DFT results

Calculations on Rh₁₂Ir₃Pt intermetallic (P4/mmm) with r²SCAN yield a Rh 4d orbital occupancy per atom of 8.1, a rhodium 4d band centre (filled states only, Fermi level at zero) of -3.22 eV, an Ir 5d orbital occupancy per atom of 7.8, an iridium 5d band centre (filled states only, Fermi level at zero) of -3.60 eV, a Pt 5d orbital occupancy per atom of 8.8 and a platinum 5d band centre (filled states only, Fermi level at zero) of -3.92 eV.

Calculations on yttrium silicide (Y₂Si) (Cmcm) with r²SCAN yield an average net Bader charge per Y atom of 1.19 e and an average net Bader charge per Si atom of -2.37 e.

With r²SCAN, we obtain for sodium cadmium rhodium fluoride (Na₂CdRhF₈) (Cmmm) an electron effective mass mn* (density of states) of 28 m₀, a NC (300 K) of 3.7e+21 per cm³, an E(next same-spin CB) − E(lowest CB) of 2.12 eV, a mdh* of 21 m₀, an effective density of states at the valence band edge at room temperature of 2.4e+21 per cm³ and a ΔE to next VB (same spin) of 0.03 eV.

With r2SCAN+rVV10, we obtain for thallium silver manganese selenide (TlAg₃MnSe₄) (P4̄3m) a free-carrier plasma frequency of 1.92 eV, a r.m.s. Fermi speed of 2.90 ×10⁵ m/s, a resistivity–mean free path product (ρλ) of 43.9 ×10⁻¹⁶ Ω m² and a spin polarisation of the current of 100 %.

With r²SCAN, we obtain for lanthanum molybdenum boride (LaMoB₃) (P2₁/m) an unscreened Drude plasma frequency ħω_p of 3.28 eV, a smallest eigenvalue of the unscreened plasma frequency tensor of 2.57 eV, an energy of the lowest plasmon mode of 16.49 eV, a −ε1/ε2 at 633 nm of 0.00, a total solar absorptance of an opaque surface of 42 % and a daylight transmittance of a 10 nm film of 24 %.

Calculations on calcium platinum antimonide (Ca₃Pt₈Sb) (R3m) with r²SCAN yield a ρλ along the worst axis of 28.2 ×10⁻¹⁶ Ω m².

Calculations on YS2Cl2 (P-1) with r2SCAN+rVV10 yield an Y 4d orbital occupancy per atom of 1.7, a S 3p orbital occupancy per atom of 4.2, a Cl 3p orbital occupancy per atom of 5.4 and an occupied Cl 3p band centre relative to the VBM of -2.54 eV.

With r²SCAN, we obtain for alpha-quartz-type aluminium phosphate a m* of holes parallel to the (001) plane of 15 m₀ and a m*h,∥c of 3.6 m₀.

Calculations on Ag₂GeTe₃ (Imm2) with r2SCAN+rVV10 yield a total DOS at the Fermi energy calculated with SOC of 0.16 per eV per atom.

Calculations on YInSeS (P-6m2) with r2SCAN+rVV10 yield a distance to the convex hull of 73 meV atom⁻¹, a cohesive energy (E_coh) of 4.75 eV/atom and a density of 4.92 g/cm3.

With r²SCAN, we obtain for La2ScNi2 (P4/mbm) a dNN(Ni–Ni) of 2.62 Å, a distance between the nearest lanthanum and nickel atoms of 2.94 Å and a distance between the nearest scandium and nickel atoms of 2.99 Å.

Calculations on Zr6RuPt (I4/mmm) with r²SCAN yield a lightness (L*) of 82, a CIE a* of 0.00, a colour coordinate b* of 7 and a metric chroma C*ab of 7.

With r²SCAN, we obtain for scandium manganese carbide (Sc₂Mn₂C₃) (C2/m) a maximum spin moment within an atomic sphere of 1.69 μB.

With r²SCAN, we obtain for magnesium palladium platinum antimonide (MgPd₄PtSb) (P4/mmm) a ratio of absorption cross-section to particle volume for a small sphere suspended in water at wavelengths of 400 to 700 nm of 16 μm²/μm³ and a ratio of absorption cross-section to particle volume for a small sphere suspended in water at wavelengths of 700 to 1350 nm of 3.9 μm²/μm³.

Calculations on gadolinium bismuth tin oxide (Gd₃BiSn₄O₁₄) (R3̄m) with r²SCAN yield a theoretical band gap of 3.7 eV.

Calculations on NH₄BPO₄F (P2₁3) with r2SCAN with spin–orbit coupling yield a spin-orbit-induced spin splitting in the valence band of 5 meV and a SOC-induced conduction-band spin splitting of 0.00 meV.